Simulation summary

SCAN run on orthorhombic zirconium niobium titanium germanide Zr3NbTi2Ge4 (Amm2) finished: reflectance at 589 nm = 49.88 %, real refractive index (589 nm) = 3.455, k at 589 nm = 2.780, real refractive index (193 nm) = 2.009, k at 193 nm = 2.775
r²SCAN run on CsCuAs (C2/m), -1% biaxial strain in the (100) plane finished: a-axis lattice constant = 14.16 angstrom, cell length b = 4.126 angstrom, cell length c = 6.678 angstrom, crystallographic density D_x = 4.844 g cm⁻³, strain along the (100) plane normal = 0.758 %